First-principles data

r²SCAN gives ordered CuGa0.5Al0.5Se0.5S1.5 (space group P1, #1) an enthalpy of formation of -0.80 eV atom⁻¹.

r²SCAN predicts that LaRhPdGe2 (space group P4/nmm) has an enthalpy of formation of -0.93 eV atom⁻¹.

r²SCAN gives SrAlO(BO3) (space group Cccm, #66) an enthalpy of formation of -3.13 eV atom⁻¹.

r²SCAN predicts that Ta5W11 (space group Pm, #6) has an enthalpy of formation of -0.09 eV atom⁻¹.

r²SCAN gives ZrFe4Al8 (space group I4/mmm, #139) an enthalpy of formation of -0.38 eV atom⁻¹.

r2SCAN+rVV10 predicts that SrBiO3 (space group P21/c, #14) has an enthalpy of formation of -2.06 eV atom⁻¹.

HSE06 gives Ba3SrTa2O9 (space group P63/mmc, #194) an enthalpy of formation of -3.08 eV atom⁻¹.

r²SCAN predicts that BaZnOSe (space group P63mc, #186) has an enthalpy of formation of -1.97 eV atom⁻¹.

r²SCAN predicts that Sc6O (space group P-31m, #162) has an enthalpy of formation of -0.90 eV atom⁻¹.

r2SCAN+U predicts that ZnCoSi2O6 (space group C2/c, #15) has an enthalpy of formation of -2.47 eV atom⁻¹.

r2SCAN+rVV10 predicts that orthorhombic LaYO3 has an enthalpy of formation of -3.82 eV atom⁻¹.

r²SCAN predicts that VPd6Al (space group Fm-3m, #225) has an enthalpy of formation of -0.45 eV atom⁻¹.

r²SCAN predicts that Sr5V3O13 (space group P63/m, #176) has an enthalpy of formation of -3.03 eV atom⁻¹.

r2SCAN+rVV10 gives LiGaGe (space group P63mc) an enthalpy of formation of -0.32 eV atom⁻¹.

r²SCAN gives ScP3O9 (space group Cc, #9) an enthalpy of formation of -2.68 eV atom⁻¹.

r2SCAN+U predicts that NaSrVF6 (space group P212121, #19) has an enthalpy of formation of -3.53 eV atom⁻¹.